Task: estimate the DFT (PBEsol) result for a (0 0 1)-oriented surface of vaesite (NiS2) (thickness t = 5.5 Å).
Answer: mean nearest-neighbour (NN) spacing 2.162 Å, separation of the film's two opposite outermost atomic planes 4.052 Å and minimum nearest-neighbour distance 2.116 Å

Task: estimate the DFT (PBEsol) result for the (110) surface of NiCuAl2 [P4/mmm] (4.1 Å film).
Answer: γ_surf 1.53 J m-2

Q: What does DFT-LDA give for a neutral S vacancy in zinc-blende ZnS [F-43m] (32-atom cell, Zn-rich) (remark: doubtful: it includes the strain energy of another functional's geometry)?
A: The defect formation energy is 2.50 eV.

Task: estimate the DFT (PBEsol) result for the neutral N vacancy (V_N) (site 4 of 6) in trigonal GaAlN2 [P3m1] (relative to the pure elements, supercell of 48 atoms).
Answer: defect formation energy 3.66 eV

Task: estimate the DFT-LDA result for a (0 0 1)-oriented surface of cubic RuAl [P213] (thickness t = 9.5 Å).
Answer: mean density of states in a window of roughly ±0.2 eV centred on EF 0.870 states/eV per atom

Q: What does DFT (PBEsol) give for a (111) film of SrBi3 (about 12 Å thick, with P for the outermost Bi)?
A: The theoretical energy gap is 0.00 eV.

Q: What does DFT (PBEsol) give for a (1 1 0)-oriented surface of cubic Pd [Fm-3m] (thickness t = 6.9 Å) (remark: doubtful: the average over energy may be far from the value at the Fermi level itself, and can even change the other way)?
A: The mean density of states in a window of roughly ±0.2 eV centred on EF is 2.252 states/eV per atom.

Task: estimate the MACE-MPA-0 (machine-learned potential) result for monoclinic SnSiO4 [P21] (remark: doubtful: it relaxed to a cell whose proportions differ from the given one's by over 8%).
Answer: formation energy -2.23 eV per atom

Task: estimate the DFT (PBE) result for a (10-10)-oriented surface of hexagonal PbS [P63mc] (thickness t = 14.2 Å).
Answer: mean nearest-neighbour (NN) spacing 2.812 Å, separation of the film's two opposite outermost atomic planes 12.80 Å and minimum nearest-neighbour distance 2.750 Å

Task: estimate the SevenNet-0 (machine-learned potential) result for a (1 1 0)-oriented surface of rocksalt LiF (thickness t = 15.6 Å).
Answer: γ_surf 0.67 J m-2
As measured, LiF (Fm-3m) has a surface energy of 0.34 J/m² (experimental).

Q: What does WC give for Ag substituting for Pt (next to 2 Au and 10 Pt) in Pt3Au [Cmmm] (4.17% Ag)?
A: The mean density of states in a window of roughly ±0.4 eV centred on EF is 1.034 states/eV per atom.

Q: What does PET-MAD-S 1.6 (machine-learned potential) give for trigonal PbSn2Se3 [P-3m1]?
A: The mean atomic volume is 28.2 Å³ per atom.